DFT results

## YSc2InN4(100) slab in I4/mmm, No. 139, 7.0-Å-thick slab
RPBE results
ionization energy: 3.34 eV

## GaAlP2(11-20) slab in P3m1, No. 156, 9.7-Å-thick slab
revPBE+D3(BJ) results
ionization energy: 5.58 eV